Computed values

Crystal & Space group & System & Functional & Remark & Result \\
\hline
SrAuSbTe3 & P21/m & - & DFT-HSE06 & - & cell volume per atom 32 Å^3/atom \\
Ga$_2$CuTe$_4$ & I-42m & (1 0 1)-oriented surface, 15.5 Å thick layer & DFT-r2SCAN & - & E$_{vac}$ − E$_F$ 5.3 eV \\
WZn$_2$O$_4$ & C2/c & indium atom occupying a zinc lattice site, 1 out of 8 & DFT-r2SCAN & - & calculated largest E$_g$ near the Fermi energy 1.321 eV; calculated HOMO-LUMO gap 0.000 eV \\
ZrCuP$_2$ & P4/nmm & (1 0 0)-oriented surface, 3.6 Å thick layer & DFT-r2SCAN & - & average nearest-neighbor distance ⟨d$_{NN}$⟩ 2.362 Å; geometric slab thickness excluding atomic radii 2.346 Å; shortest interatomic distance d$_{min}$ 2.282 Å \\
α-AuTi & - & (1 0 0)-oriented surface, 9.9 Å thick layer & r2SCAN+SOC & - & calculated band gap 0.0 eV \\
Ga$_4$NP$_3$ & Pmm2 & silicon atom occupying a phosphorus lattice site (site 1 of 2), 1 out of 12 & DFT-HSE06 & - & calculated HOMO-LUMO gap 0.000 eV \\
NiCoMn$_2$Ba$_2$P$_4$ & C222 & - & DFT-r2SCAN & - & speed of sound (shear waves, polycrystal) 3.253 km/s; Debye characteristic temperature from elastic data 409.5 K \\
Sr$_3$Si$_5$ & P31m & neutral interstitial hydrogen, relative to the pure elements, supercell of 24 atoms & DFT-r2SCAN & - & formation energy 0.1 eV \\
Fr2Te3 & Cmc21 & (110) surface, 6.9 Å film & DFT-HSE06 & - & surface energy per unit area 0.1 J/m^2 \\
W$_2$BaO$_6$ & C2/m & - & HSEsol & - & calculated band gap 2.4 eV \\
YCo4Al & P-6m2 & - & DFT-r2SCAN & - & lattice parameter a 5.040 Å; c-axis length 3.890 Å \\
Zr4S7Se & Cm & - & evGW0@r2SCAN & - & calculated min. direct gap 1.910 eV \\
delafossite CoPtO$_2$ & - & cadmium atom occupying a cobalt lattice site, 1 out of 7 & HISS & doubtful & average DOS within approximately ±0.4 eV of the Fermi level 0.069 states/eV per atom \\
Ga$_2$In$_4$PdLa & P4/mmm & - & SG4 & - & average DOS within approximately ±0.4 eV of the Fermi level 0.306 states/eV per atom \\
Al$_5$AgCo$_4$ & P4/mmm & (1 1 0)-oriented surface, 4.0 Å thick layer & DFT-r2SCAN & - & calculated band gap 0.0 eV \\
dizirconium silicide & I4/mcm & - & DFT (LDA) & - & average DOS within approximately ±0.4 eV of the Fermi level 0.631 states/eV per atom \\